Calculated properties

Pb6SeSTe4 (space group C2/m) | HSE06 hybrid DFT | ΔHf -0.49 eV atom⁻¹
VGe (space group P2_13) | HSE06 hybrid DFT | ΔHf -0.31 eV atom⁻¹
SrAu2O2 (space group I41/amd) | r2SCAN meta-GGA | ΔHf -1.23 eV atom⁻¹
BeAg2TiSe4 (space group I-4) | DFT (PBEsol) | ΔHf -0.54 eV atom⁻¹
Mg2ZnCdSe4 (space group I-4) | MACE-MPA-0 (machine-learned potential) | ΔHf -0.96 eV atom⁻¹
Cs2MgPbSe2S2 (space group C2) | r2SCAN meta-GGA | ΔHf -1.08 eV atom⁻¹
Nb2SiC (space group P6_3/mmc) | rVV10 | ΔHf -0.52 eV atom⁻¹
SnPb3SSe3 (space group Pmm2) | DFT (PBEsol) | ΔHf -0.52 eV atom⁻¹